As measured, MgSiO3 (enstatite, Pbca) has a band gap of 8.8 eV (300 K, normal-incidence specular reflectance). Calculations on MgSiO3 [Cm, monoclinic] with HSE06@PBE yield a calculated band gap of 3.44 eV.

In the lab, unstrained GeSe (orthorhombic, Pnma) shows a band gap of 1.16 eV. With HSE06@PBE, we obtain for alpha-GeSe [Pnma, orthorhombic] ((100) in-plane biaxial strain of -2.4%) a calculated band gap of 0.54 eV.

In experiments on Si0.5Ge0.5 (alloy, amorphous), the optical gap is 1.43 eV (film, hydrogenated a-Si,Ge:H, about 50 at.% Ge, magnetron sputtered, Tauc plot). With SCAN, we obtain for SiGe [P-6m2, hexagonal] a calculated band gap of 0.57 eV.

Calculations on Nb2TeSe [P3m1, trigonal] with rVV10 yield a calculated band gap of 0.00 eV.